* Ti2Rh3Cu in P-3m1, (11-21) surface: r2SCAN surface formation energy 2.36 J m⁻²
* Fe5Pt6Ga in Immm, (001) surface: r2SCAN surface formation energy 2.04 J m⁻²
* CdMnTeO6 in P312, (0001) surface: r2SCAN+U (remark: may be polar) surface formation energy 1.70 J m⁻²
* TiPtSi in Pnma, (210) surface: r2SCAN+rVV10 surface formation energy 2.17 J m⁻²
* NiRh3Cd2 in R-3m, (11-23) surface, ISPIN = 1: r2SCAN surface formation energy 1.60 J m⁻²
* Li2Cu3Ga in R-3m, (10-11) surface: r2SCAN surface formation energy 1.13 J m⁻²
* Ni2O3 (nickel(III) oxide) in R-3c, (10-14) surface: r2SCAN surface formation energy 1.49 J m⁻²
* TiRhSi in Pnma, (012) surface: r2SCAN surface formation energy 2.32 J m⁻²
* OsAsSe in P21/c, (100) surface: r2SCAN surface formation energy 1.24 J m⁻²
* Cu2ZnSiTe2S2 in C2, (100) surface: r2SCAN surface formation energy 0.36 J m⁻²
* Ag2AlBSe4 in I-4, (102) surface: r2SCAN surface formation energy 0.37 J m⁻²
* Ga7Al24RuN32 in Cm, (100) surface: r2SCAN surface formation energy 2.07 J m⁻²
* Ag2Te2Se in R-3m, (11-2) surface: r2SCAN+rVV10 surface formation energy 0.44 J m⁻²
* CrIr2Zn in P4/mmm, (001) surface: r2SCAN surface formation energy 2.04 J m⁻²
* BiIn7Se20 in Cm, (10-1) surface: r2SCAN+rVV10 (remark: perhaps lowered by a distortion) surface formation energy 0.24 J m⁻²
* Fe3GaSi2 in P-3m1, (0001) surface, ISPIN = 1: r2SCAN surface formation energy 2.48 J m⁻²
* Sr2Mg12Pt7 in P-6, (10-10) surface: r2SCAN surface formation energy 0.96 J m⁻²
* Zn4Te3S in P-43m, (100) surface: r2SCAN surface formation energy 0.45 J m⁻²
* CaCr4C4 in I4/m, (100) surface: r2SCAN surface formation energy 1.82 J m⁻²
* ordered Zr0.25Ti0.75 in P63/mmc, (0001) surface: r2SCAN surface formation energy 2.02 J m⁻²
* Cu2FeSnSe4 in I-42m, (110) surface: r2SCAN (remark: may be polar) surface formation energy 0.44 J m⁻²
* CrNiRh2 in P4/mmm, (110) surface: r2SCAN surface formation energy 2.40 J m⁻²
* ZnGa2O4 in R-3, (10-10) surface: r2SCAN surface formation energy 1.04 J m⁻²
* Fe2Co2Al in R-3m, (11-20) surface: r2SCAN surface formation energy 2.51 J m⁻²